G0W0@ωB97X-D3(BJ)//ωB97X-D3(BJ) run on gaseous ScCp, name: (cyclopentadienyl)scandium (remark: not checked against measurements) finished: binding energy of occupied level 1 (counted from the highest, with levels of like energy grouped) = 5.7 eV, binding energy of occupied level 2 (counted from the highest, with levels of like energy grouped) = 5.9 eV, binding energy of occupied level 3 (counted from the highest, with levels of like energy grouped) = 8.9 eV, binding energy of occupied level 4 (counted from the highest, with levels of like energy grouped) = 13.1 eV, binding energy of occupied level 5 (counted from the highest, with levels of like energy grouped) = 13.3 eV, binding energy of occupied level 6 (counted from the highest, with levels of like energy grouped) = 13.7 eV
G0W0@ωB97X-D3(BJ)//ωB97X-D3(BJ) run on gaseous CuCp(PH3), name: (cyclopentadienyl)(phosphine)copper (remark: not checked against measurements) finished: binding energy of occupied level 1 (counted from the highest, with levels of like energy grouped) = 7.4 eV, binding energy of occupied level 2 (counted from the highest, with levels of like energy grouped) = 9.2 eV, binding energy of occupied level 3 (counted from the highest, with levels of like energy grouped) = 9.6 eV, binding energy of occupied level 4 (counted from the highest, with levels of like energy grouped) = 10.0 eV, binding energy of occupied level 5 (counted from the highest, with levels of like energy grouped) = 12.0 eV, binding energy of occupied level 6 (counted from the highest, with levels of like energy grouped) = 12.4 eV
G0W0@ωB97X-D3(BJ)//ωB97X-D3(BJ) run on gaseous Mo(NtBu)Br2, name: dibromo(tert-butylimido)molybdenum (remark: not checked against measurements) finished: binding energy of occupied level 1 (counted from the highest, with levels of like energy grouped) = 8.2 eV, binding energy of occupied level 2 (counted from the highest, with levels of like energy grouped) = 9.0 eV, binding energy of occupied level 3 (counted from the highest, with levels of like energy grouped) = 9.9 eV, binding energy of occupied level 4 (counted from the highest, with levels of like energy grouped) = 10.4 eV, binding energy of occupied level 5 (counted from the highest, with levels of like energy grouped) = 10.6 eV, binding energy of occupied level 6 (counted from the highest, with levels of like energy grouped) = 10.7 eV
G0W0@ωB97X-D3(BJ)//ωB97X-D3(BJ) run on gaseous Bi(OtBu)3, name: tris(tert-butoxo)bismuth finished: binding energy of occupied level 1 (counted from the highest, with levels of like energy grouped) = 9.1 eV
G0W0@ωB97X-D3(BJ)//ωB97X-D3(BJ) run on gaseous SeF2, name: selenium difluoride finished: binding energy of occupied level 1 (counted from the highest, with levels of like energy grouped) = 10.0 eV, binding energy of occupied level 2 (counted from the highest, with levels of like energy grouped) = 15.1 eV, binding energy of occupied level 3 (counted from the highest, with levels of like energy grouped) = 15.4 eV, binding energy of occupied level 4 (counted from the highest, with levels of like energy grouped) = 15.8 eV, binding energy of occupied level 5 (counted from the highest, with levels of like energy grouped) = 16.8 eV, binding energy of occupied level 6 (counted from the highest, with levels of like energy grouped) = 17.1 eV
G0W0@ωB97X-D3(BJ)//ωB97X-D3(BJ) run on gaseous InMeF, name: fluoro(methyl)indium (remark: not checked against measurements) finished: binding energy of occupied level 1 (counted from the highest, with levels of like energy grouped) = 8.3 eV, binding energy of occupied level 2 (counted from the highest, with levels of like energy grouped) = 10.7 eV, binding energy of occupied level 3 (counted from the highest, with levels of like energy grouped) = 11.6 eV, binding energy of occupied level 4 (counted from the highest, with levels of like energy grouped) = 12.6 eV, binding energy of occupied level 5 (counted from the highest, with levels of like energy grouped) = 13.8 eV, binding energy of occupied level 6 (counted from the highest, with levels of like energy grouped) = 14.3 eV
G0W0@ωB97X-D3(BJ)//ωB97X-D3(BJ) run on gaseous SiH2(NEtMe), name: (ethylmethylamido)dihydridosilicon (remark: not checked against measurements) finished: binding energy of occupied level 1 (counted from the highest, with levels of like energy grouped) = 7.3 eV, binding energy of occupied level 2 (counted from the highest, with levels of like energy grouped) = 9.1 eV, binding energy of occupied level 3 (counted from the highest, with levels of like energy grouped) = 10.0 eV, binding energy of occupied level 4 (counted from the highest, with levels of like energy grouped) = 11.9 eV, binding energy of occupied level 5 (counted from the highest, with levels of like energy grouped) = 12.2 eV, binding energy of occupied level 6 (counted from the highest, with levels of like energy grouped) = 12.2 eV
G0W0@ωB97X-D3(BJ)//ωB97X-D3(BJ) run on gaseous SiH2Et2, name: diethylsilane finished: binding energy of occupied level 1 (counted from the highest, with levels of like energy grouped) = 10.6 eV, binding energy of occupied level 2 (counted from the highest, with levels of like energy grouped) = 11.0 eV, binding energy of occupied level 3 (counted from the highest, with levels of like energy grouped) = 11.8 eV, binding energy of occupied level 4 (counted from the highest, with levels of like energy grouped) = 12.7 eV, binding energy of occupied level 5 (counted from the highest, with levels of like energy grouped) = 13.2 eV, binding energy of occupied level 6 (counted from the highest, with levels of like energy grouped) = 14.5 eV